1. Ge2SiP3, two-dimensional structure, under an in-plane biaxial strain of +4.5%: PBE ionization energy 5.59 eV
2. WMoS3Se, two-dimensional structure: LDA (remark: doubtful) ionization energy 6.13 eV
3. SnMgO2, two-dimensional structure: PBE+D3 (remark: doubtful) ionization energy 3.73 eV
4. HfZrS4, sheet, +2.4% uniaxial strain along a shortest lattice vector: LDA ionization energy 6.51 eV
5. HfSn2S6, two-dimensional structure: PBEsol ionization energy 6.57 eV
6. In2SeS, two-dimensional structure: PBEsol ionization energy 6.18 eV
7. TiZr2S6, two-dimensional structure, -2.4% in-plane uniaxial strain perpendicular to the shortest lattice vector: r²SCAN ionization energy 6.30 eV
8. As2Se3, two-dimensional structure: r²SCAN (remark: doubtful: it relaxed to a cell whose proportions differ from the given one's by over 8%) ionization energy 5.74 eV
9. ZrPI, two-dimensional structure, under an in-plane biaxial strain of +1%: LDA (remark: doubtful) ionization energy 6.57 eV
10. MoSe2, two-dimensional structure: HSEsol ionization energy 5.83 eV
11. MoSSe, two-dimensional structure: vdW-DF-cx (remark: doubtful) ionization energy 5.40 eV
12. SnTe, two-dimensional structure: r²SCAN ionization energy 4.29 eV
13. Sb2SeTe2, two-dimensional structure, under an in-plane biaxial strain of +2.25%: PBE (remark: doubtful) ionization energy 5.57 eV
14. ZnAl2Se4, two-dimensional structure, same cell size and shape as ZnAl2S4: SCAN ionization energy 4.43 eV
15. NiI2, two-dimensional structure: HSE06 (remark: not the ground state) ionization energy 6.18 eV
16. In3AlGa2Se6, two-dimensional structure: rVV10 (remark: doubtful) ionization energy 6.19 eV
17. PbSn3O4, two-dimensional structure: PBE+D3 (remark: doubtful) ionization energy 4.91 eV
18. GeSb2Se4, sheet: LDA (remark: doubtful) ionization energy 5.84 eV
19. SnGe5O3Se3, sheet: PBE (remark: doubtful) ionization energy 5.03 eV
20. Sn2PtS4Se2, two-dimensional structure, under an in-plane biaxial strain of +1.6%: HSE06@PBE ionization energy 6.89 eV
21. MoS2, two-dimensional structure: PBEsol ionization energy 5.94 eV
22. Al3Se2S, two-dimensional structure: PBE0@PBE ionization energy 6.72 eV
23. InGaS2, sheet: HSE06@PBE (remark: doubtful) ionization energy 7.08 eV
24. Bi5SbSeTe8, two-dimensional structure: LDA ionization energy 5.44 eV
25. Sb3BiSe2Te4, two-dimensional structure: PBE ionization energy 5.11 eV
26. W2Se3S, two-dimensional structure: PBE (remark: doubtful) ionization energy 5.06 eV
27. SnPtS3Se, two-dimensional structure, +3% uniaxial strain along the shortest lattice vector: PBE (remark: doubtful) ionization energy 6.29 eV
28. CrCl3, sheet: r²SCAN ionization energy 7.65 eV
29. Bi2Te2Se, sheet: PBE (remark: doubtful) ionization energy 5.41 eV
30. LuTlAsCl, two-dimensional structure: r2SCAN+D4 (remark: doubtful) ionization energy 5.18 eV
31. GaS, two-dimensional structure: PBEsol ionization energy 6.24 eV
32. AsP, two-dimensional structure: PBE+D3 ionization energy 4.50 eV